First-principles data

compound	space group	system	theory	result
ordered As₂Te₁.₅S₁.₅	Pmc2₁	-	r2SCAN with independent particles and HSE06's gap	spread of the onset of absorption between polarisations 0.35 eV; electronic permittivity by independent particles 29.70; limiting solar efficiency of a film 500 nm thick 9.2 %; absorption coefficient at 589 nm 53.13 per μm
Ti₂BN	Cmcm	-	phonons alone in r2SCAN, at 300 K	mean free path of electrons at 300 K 6.5 nm; phonon-limited resistivity at 300 K 28.42 μΩ cm
YS2	P21/c	-	DFT-HSE06	theoretical band gap 1.1 eV
CuNiMnO₄	Imma	-	r2SCAN+U, with HSE06's ε∞	static dielectric constant 15
InSiS₃	R3̄	temperature: 300	r2SCAN+rVV10	lattice thermal conductivity along c at 300 K by the Boltzmann equation in r2SCAN 2.22 W/(m K)
TbPd₂Cu₃	P6/mmm	(213̄1) slab	DFT-r2SCAN	work function 4.1 eV
Bi₂PdO₄	P4/ncc	(001) slab	DFT-r2SCAN	ionization potential 4.6 eV
Sr₃Mg₇Ga₄	Immm	(123) slab	DFT-r2SCAN	surface energy 0.7 J/m²